First-principles data

formula & space group & system & functional & remark & formation energy [eV/atom] \\
\hline
KNa2Au3P2 & R-3m & - & PET-OMAD-S+D3(BJ) (machine-learned potential) & - & -0.4 \\
B₂Sc₂Ta & C2/c, no. 15 & - & GGA-PBEsol & - & -0.2 \\
TaNb3P4 & Cm & - & PET-OMAD-S (machine-learned potential) & - & -0.8 \\
Al₅TaTi₄ & P4/mmm, no. 123 & - & AM05 & doubtful: it includes the strain energy of another functional's geometry & -0.4 \\
GaIn₅Y₆ & Cmmm, no. 65 & - & r2SCAN+D3(BJ)-ATM+SOC & doubtful: it includes the strain energy of another functional's geometry & -0.6 \\
Y6Ru8BiSb & P2/m & - & GGA-PBEsol & - & -0.2 \\
AuCoS₂ & P2/c, no. 13 & - & r2SCAN+rVV10 & - & -0.4 \\
Y2OS2 & P21/c & - & r²SCAN & - & -3.0 \\
Zr3PdZn2 & P4/mmm & - & GGA-PBEsol & - & -0.4 \\
Cd₂MgSe₂Te & Cmc2₁, no. 36 & - & MACE-MPA-0 (machine-learned potential) & - & -0.8 \\
AgCu₂Sn₃ & R3̄c, no. 167 & - & r2SCAN-L & doubtful: it includes the strain energy of another functional's geometry & 0.1 \\
PdTaF6 & C2/m & sheet, 1 layer & HSE06+D3(BJ) & doubtful: it includes the strain energy of another functional's geometry & -2.4 \\
Fe3Co3Ga2 & Pmmm & - & r2SCAN-L & doubtful: it includes the strain energy of another functional's geometry & -0.2 \\
ORbTl & C2/m, no. 12 & - & HSE06 & - & -0.9 \\
C₃NbTa₂ & P3̄m1, no. 164 & - & r²SCAN & - & -0.7 \\
AgCo₂Cu & R3m, no. 160 & - & TM & doubtful: it includes the strain energy of another functional's geometry & 0.2 \\